Computed values

| crystal | symmetry | case | method | d_min(V–V) [Å] | minimum V–W nearest-neighbor distance [Å] | d_min(W–W) [Å] |
|---|---|---|---|---|---|---|
| W | Im-3m | vanadium atoms randomly occupying tungsten lattice sites, 6.0 defects per 100 lattice sites | GGA-PBEsol | 2.69 | 2.67 | 2.67 |